K2Ru(NO)(NO2)2Cl3 (P21/m)
functional: r2SCAN+SOC
magnitude of the valence-band spin splitting: 0.00 meV
k-linear spin-splitting coefficient of the valence band: 0.00 eV Å
conduction-band spin splitting: 0.00 meV
conduction-band spin-splitting coefficient α: 0.00 eV Å

C16H18Cu4I4N6 (P-1)
functional: r2SCAN+SOC
magnitude of the valence-band spin splitting: 0.00 meV
k-linear spin-splitting coefficient of the valence band: 0.00 eV Å
conduction-band spin splitting: 0.00 meV
conduction-band spin-splitting coefficient α: 0.00 eV Å

Bi4HgSeS6 (C2/m)
functional: r2SCAN+SOC
magnitude of the valence-band spin splitting: 0.00 meV
k-linear spin-splitting coefficient of the valence band: 0.00 eV Å
conduction-band spin splitting: 0.00 meV
conduction-band spin-splitting coefficient α: 0.00 eV Å

Li4ICl3 (Pmn21)
functional: r2SCAN+SOC
magnitude of the valence-band spin splitting: 0.00 meV
conduction-band spin splitting: 0.00 meV

NH4Sn(SO4)F (P2_1/c)
functional: r2SCAN+SOC
magnitude of the valence-band spin splitting: 0.00 meV
k-linear spin-splitting coefficient of the valence band: 0.00 eV Å
conduction-band spin splitting: 0.00 meV
conduction-band spin-splitting coefficient α: 0.00 eV Å

LaGa3(BO3)4 (R32)
functional: r2SCAN+SOC
magnitude of the valence-band spin splitting: 0.00 meV
conduction-band spin splitting: 20 meV

Cs2Au2Hg (C2/c)
functional: r2SCAN+SOC
magnitude of the valence-band spin splitting: 0.00 meV
k-linear spin-splitting coefficient of the valence band: 0.00 eV Å
conduction-band spin splitting: 0.00 meV
conduction-band spin-splitting coefficient α: 0.00 eV Å

Re3HS4 (C2/m)
functional: r2SCAN+SOC
magnitude of the valence-band spin splitting: 0.00 meV
k-linear spin-splitting coefficient of the valence band: 0.00 eV Å
conduction-band spin splitting: 0.00 meV
conduction-band spin-splitting coefficient α: 0.00 eV Å

Ba2(OH)2IBr (P3m1)
functional: r2SCAN+SOC
magnitude of the valence-band spin splitting: 0.00 meV
conduction-band spin splitting: 0.00 meV

Cs2CuScI6 (Fm-3m)
functional: r2SCAN+SOC
magnitude of the valence-band spin splitting: 0.00 meV
k-linear spin-splitting coefficient of the valence band: 0.00 eV Å
conduction-band spin splitting: 0.00 meV
conduction-band spin-splitting coefficient α: 0.00 eV Å

CaPbTi2O6 (Amm2)
functional: r2SCAN+SOC
magnitude of the valence-band spin splitting: 13 meV
conduction-band spin splitting: 0.00 meV

SrTa2O6 (C2/m)
functional: r2SCAN+SOC
magnitude of the valence-band spin splitting: 0.00 meV
k-linear spin-splitting coefficient of the valence band: 0.00 eV Å
conduction-band spin splitting: 0.00 meV
conduction-band spin-splitting coefficient α: 0.00 eV Å

klebelsbergite (Sb4O4(SO4)(OH)2)
functional: r2SCAN+SOC
magnitude of the valence-band spin splitting: 0.00 meV
conduction-band spin splitting: 7 meV
conduction-band spin-splitting coefficient α: 0.15 eV Å

Ba5TiN4F2 (Amm2)
functional: r2SCAN+SOC
magnitude of the valence-band spin splitting: 9 meV
k-linear spin-splitting coefficient of the valence band: 0.07 eV Å
conduction-band spin splitting: 0.00 meV

C12H12BiI3N2 (P-1)
functional: r2SCAN+SOC
magnitude of the valence-band spin splitting: 0.00 meV
k-linear spin-splitting coefficient of the valence band: 0.00 eV Å
conduction-band spin splitting: 0.00 meV
conduction-band spin-splitting coefficient α: 0.00 eV Å

C8H8Cl2CuNO2 (P-1)
functional: r2SCAN+SOC
magnitude of the valence-band spin splitting: 0.00 meV
k-linear spin-splitting coefficient of the valence band: 0.00 eV Å
conduction-band spin splitting: 0.00 meV
conduction-band spin-splitting coefficient α: 0.00 eV Å

ZnIr2Se4 (Fd-3m)
functional: r2SCAN+SOC
magnitude of the valence-band spin splitting: 0.00 meV
k-linear spin-splitting coefficient of the valence band: 0.00 eV Å
conduction-band spin splitting: 0.00 meV
conduction-band spin-splitting coefficient α: 0.00 eV Å

CsKNa2Se2 (P4mm)
functional: r2SCAN+SOC
magnitude of the valence-band spin splitting: 0.00 meV
conduction-band spin splitting: 0.00 meV

RbHg(HF2)F4 (P-1)
functional: r2SCAN+SOC
magnitude of the valence-band spin splitting: 0.00 meV
k-linear spin-splitting coefficient of the valence band: 0.00 eV Å
conduction-band spin splitting: 0.00 meV
conduction-band spin-splitting coefficient α: 0.00 eV Å

Ba2AgInO4 (P4/mmm)
functional: r2SCAN+SOC
magnitude of the valence-band spin splitting: 0.00 meV
k-linear spin-splitting coefficient of the valence band: 0.00 eV Å
conduction-band spin splitting: 0.00 meV
conduction-band spin-splitting coefficient α: 0.00 eV Å

C11H7ClO3 (P-1)
functional: r2SCAN+SOC
magnitude of the valence-band spin splitting: 0.00 meV
k-linear spin-splitting coefficient of the valence band: 0.00 eV Å
conduction-band spin splitting: 0.00 meV
conduction-band spin-splitting coefficient α: 0.00 eV Å

RbAcPtO3 (C2/m)
functional: r2SCAN+SOC
magnitude of the valence-band spin splitting: 0.00 meV
k-linear spin-splitting coefficient of the valence band: 0.00 eV Å
conduction-band spin splitting: 0.00 meV
conduction-band spin-splitting coefficient α: 0.00 eV Å

Cs3PO3S (P21/m)
functional: r2SCAN+SOC
magnitude of the valence-band spin splitting: 0.00 meV
k-linear spin-splitting coefficient of the valence band: 0.00 eV Å
conduction-band spin splitting: 0.00 meV
conduction-band spin-splitting coefficient α: 0.00 eV Å

Sr3As4S9 (Pna21)
functional: r2SCAN+SOC
magnitude of the valence-band spin splitting: 0.00 meV
conduction-band spin splitting: 0.00 meV

KNaAs3 (Fmmm)
functional: r2SCAN+SOC
magnitude of the valence-band spin splitting: 0.00 meV
k-linear spin-splitting coefficient of the valence band: 0.00 eV Å
conduction-band spin splitting: 0.00 meV
conduction-band spin-splitting coefficient α: 0.00 eV Å

Ca2Mg(NO3)6·12H2O (R-3)
functional: r2SCAN+SOC
magnitude of the valence-band spin splitting: 0.00 meV
k-linear spin-splitting coefficient of the valence band: 0.00 eV Å
conduction-band spin splitting: 0.00 meV
conduction-band spin-splitting coefficient α: 0.00 eV Å

SrGe6N8 (Imm2)
functional: r2SCAN+SOC
magnitude of the valence-band spin splitting: 0.00 meV
conduction-band spin splitting: 0.00 meV

ZnPd3O6 (Cmmm)
functional: r2SCAN+SOC
magnitude of the valence-band spin splitting: 0.00 meV
k-linear spin-splitting coefficient of the valence band: 0.00 eV Å
conduction-band spin splitting: 0.00 meV
conduction-band spin-splitting coefficient α: 0.00 eV Å

PbSnH2Cl8 (C2/m)
functional: r2SCAN+SOC
magnitude of the valence-band spin splitting: 0.00 meV
k-linear spin-splitting coefficient of the valence band: 0.00 eV Å
conduction-band spin splitting: 0.00 meV
conduction-band spin-splitting coefficient α: 0.00 eV Å

BaCaGeO4 (P2_1/m)
functional: r2SCAN+SOC
magnitude of the valence-band spin splitting: 0.00 meV
k-linear spin-splitting coefficient of the valence band: 0.00 eV Å
conduction-band spin splitting: 0.00 meV
conduction-band spin-splitting coefficient α: 0.00 eV Å

dimorphite (As4S3) (Pnma)
functional: r2SCAN+SOC
magnitude of the valence-band spin splitting: 0.00 meV
k-linear spin-splitting coefficient of the valence band: 0.00 eV Å
conduction-band spin splitting: 0.00 meV
conduction-band spin-splitting coefficient α: 0.00 eV Å

Ca3NCl3 (P2_1/m)
functional: r2SCAN+SOC
magnitude of the valence-band spin splitting: 0.00 meV
k-linear spin-splitting coefficient of the valence band: 0.00 eV Å
conduction-band spin splitting: 0.00 meV
conduction-band spin-splitting coefficient α: 0.00 eV Å